## NiHf2O6 (P321)
r2SCAN+U results
ΔEf: -2.76 eV per atom

## AuF (Cmcm)
r2SCAN results
ΔEf: -0.68 eV per atom

## CoSnF7 (P-1)
HSE06+D3 results
ΔEf: -2.36 eV per atom

## AgInO(AsO4) (P-1)
r2SCAN+rVV10 results
ΔEf: -1.26 eV per atom

## Mo3CrC3 (Pmn21)
r2SCAN results
ΔEf: -0.05 eV per atom

## Ba3Zn3Bi4 (P21/m)
r2SCAN results
ΔEf: -0.68 eV per atom

## Ti4VNi2Cu (P4/mmm)
r2SCAN results
ΔEf: -0.19 eV per atom

## barium ditelluride (BaTe2) (I4/mcm)
r2SCAN results
ΔEf: -1.43 eV per atom

## Li4Ni2Fe3CrO10 (P-1)
r2SCAN+U results
ΔEf: -1.86 eV per atom

## FeRuO4 (I41md)
r2SCAN results
ΔEf: -1.33 eV per atom

## Th2Co3P2N2 (I4mm)
r2SCAN+rVV10 results
ΔEf: -1.11 eV per atom

## CuFeInO4 (P2/m)
r2SCAN+U+rVV10 results
ΔEf: -1.49 eV per atom

## CoSn3Sb3 (P1)
r2SCAN+rVV10 results
ΔEf: 0.09 eV per atom

## Li4Rh2B (I4/mmm)
r2SCAN results
ΔEf: -0.23 eV per atom

## Ga2SiO5 (Pnnm)
r2SCAN results
ΔEf: -2.42 eV per atom

## copper cobaltite (CuCo2O4) (I41/amd)
r2SCAN results
ΔEf: -1.19 eV per atom